{"compound": "near-interface Si dangling bond backed by three N, Si₃N₄ on the polar faces of GaN", "system": "1.0 Å into the amorphous Si3N4 from interface 2, the N face, (000-1), of GaN against Si3N4, total charge 0, reaction: Si-H + HF → Si-F + H2", "method": "HSE06 + transition-state theory with a kT/h prefactor", "remark": "one path at one site in one model; not checked against measurements", "log10 of the zero-point-corrected forward rate per second (at 125 °C)": -11.8, "log10 of the zero-point-corrected forward rate per second (at 400 °C)": -1.5, "log10 of the zero-point-corrected reverse rate per second (at 125 °C)": -9.4, "log10 of the zero-point-corrected reverse rate per second (at 400 °C)": -0.1}
{"compound": "(101)-oriented α-cristobalite SiO₂ with a single-silanol surface concentration of 4.9 × 10¹⁴ cm⁻²", "system": "C atom (in C9H27N3Sn; bonded to 3 H and C; one of 2 alike) of reacted Sn(iPr)(NMe2)3 (turned into C9H27N3Sn (with H2 from the slab, on O)), surface concentration Γ = 0.61 nm⁻²", "method": "PBEsol ΔSCF on r2SCAN+rVV10 geometries", "remark": "its lab check passed, but had no case like this; other products may be lower", "core-level C 1s binding energy (from the vacuum level of the adsorbate-free surface, calibrated to one measured line) [eV]": 290.37}
{"compound": "Al₂Au", "space_group": "Fm3̄m, cubic", "system": "interstitial carbon (Cᵢ), CH₄ and H₂ partial pressures of 1 bar each, compound formation neglected", "method": "r2SCAN+rVV10 on rescaled r2SCAN geometries", "remark": "not checked against measurements", "log10 of the solubility in C atoms per host atom (100 °C)": -48.7, "log10 of the solubility in C atoms per host atom (400 °C)": -24.5, "log10 of the solubility in C atoms per host atom (800 °C)": -13.0}
{"compound": "α-PbO2-type TiO2 with 2 Y for Ti and 1 O vacancy in 8 formula units", "system": "lowest arrangement found, stress-free", "method": "HSE06 on r2SCAN+rVV10 geometries", "remark": "the same calculation in r2SCAN+rVV10 missed its lab check; the α-PbO2-type cell is probably only metastable; the α-PbO2-type cell is partly reconstructed; these methods wrongly put other TiO2 phases below rutile; the α-PbO2-type cell's phonons weren't tested", "energy relative to the rutile phase [meV per formula unit]": -55.7}
{"compound": "amorphous InGaO_x (In/Ga = 3/1)", "system": "In atom (bonded to 5 O at 2.04 to 2.20 Å), no defects, quench #4", "method": "HSE06 on r2SCAN geometries", "remark": "such values missed their lab check, which had only other elements; a learned potential made the glass", "quadrupole coupling C_Q of ¹¹⁵In [MHz]": -155}
{"compound": "adsorbate-free Co (0001) facet", "system": "Ga atom (in C4H10Ga; bonded to 2 C, and to 3 Co of the surface) of reacted GaEt3 (split into C4H10Ga (on Co) and C2H5 (on Co)), surface concentration Γ = 1.19 nm⁻²", "method": "r2SCAN+rVV10", "remark": "other products may be lower", "shortest bond length Ga-C [Å]": 2.00, "longest bond length Ga-C [Å]": 2.01, "shortest bond length Ga-Co (to the surface) [Å]": 2.44, "longest bond length Ga-Co (to the surface) [Å]": 2.68, "height above the adsorbate-free surface's top heavy atom [Å]": 2.1}
{"compound": "the reaction cyclo[C(CH2CH3)(SiI)CHCHCHCH]* → cyclo[C(CH2CH3)(Si)CHCHCHCH]* + I* on Ru/Si-terminated CsCl-type RuSi(110)", "method": "harmonic transition-state theory on optB88-vdW//rev-vdW-DF2", "remark": "the same calculation in rev-vdW-DF2 missed its lab check on barriers; close to its periodic image, so may depend on the cell's size; DFT didn't follow the whole path", "log10 of the forward rate constant in s⁻¹ (200 °C)": 9.8, "log10 of the forward rate constant in s⁻¹ (300 °C)": 10.3, "log10 of the forward rate constant in s⁻¹ (400 °C)": 10.6, "log10 of the backward rate constant in s⁻¹ (300 °C, per site at unit coverages)": 9.5}
{"compound": "La2Te5", "space_group": "Cmcm", "system": "r2SCAN structure, axes a < c < b", "method": "r2SCAN + SOC", "remark": "without dispersion, so weakly bound layers or chains may lie too far apart", "ballistic conductance per area (across the (111) plane) [×10¹⁵ S/m²]": 0.334}
{"compound": "bare (010) surface of NiSi (space group Pnma, b < a and b < c)", "system": "C atom (in CH3; bonded to 3 H, and to Si of the surface) of reacted ZnMe2 (split into CH3Zn (on Ni and Si) and CH3 (on Si)), surface concentration Γ = 0.89 nm⁻²", "method": "r2SCAN+rVV10", "remark": "the thin slab distorts; the surface is metastable, as it has a lower form; other products may be lower", "bond length C-H [Å]": 1.09, "bond length C-Si (to the surface) [Å]": 1.89, "height above the adsorbate-free surface's top heavy atom [Å]": 1.9}
{"compound": "rutile TiO2 with 2 Al for Ti and 1 O vacancy in 8 formula units", "system": "lowest arrangement found, (101) film strained 50% of the way to the lattice of MoO2, space group P1, the ideal rutile cell's axes, single domain at 0 K and fixed strain", "method": "DFT (PBEsol)", "remark": "the same calculation in r2SCAN+rVV10 missed its lab check; the cell is polar, so this may be a frozen ferroelectric's response; r2SCAN+rVV10 missed a lab check of how strain shifts anatase's soft mode; undoped rutile TiO2 comes out much too soft", "polarization induced by 1 MV/cm (normal to the film, in the softer sense) [μC/cm²]": 6.36, "energy density stored at 1 MV/cm (normal to the film, in the softer sense) [J/cm³]": 3.17}
{"compound": "reaction Ir(Me-amd)(CO)2* + O* → Ir(Me-amd)(CO)* + CO2* on Ir(111)", "system": "Me-amd: N,N'-dimethylacetamidinate", "method": "harmonic transition-state theory on optB88-vdW//rev-vdW-DF2", "remark": "the same calculation in rev-vdW-DF2 missed its lab check on barriers", "log10 of the forward rate constant in s⁻¹ (200 °C, per site at unit coverages)": -3.4, "log10 of the forward rate constant in s⁻¹ (300 °C, per site at unit coverages)": -0.7, "log10 of the forward rate constant in s⁻¹ (400 °C, per site at unit coverages)": 1.2, "log10 of the backward rate constant in s⁻¹ (300 °C, per site at unit coverages)": 3.1}
{"compound": "scandium-doped wurtzite GaN (12.5% of cation sites)", "system": "zero pressure, one Ga₄₂Sc₆N₄₈ SQS, single-domain state", "method": "r2SCAN meta-GGA", "remark": "not checked against measurements", "elastic constant C11 [GPa]": 326, "elastic constant C12 [GPa]": 134, "elastic constant C13 [GPa]": 109, "elastic constant C33 [GPa]": 329, "elastic constant C44 [GPa]": 88}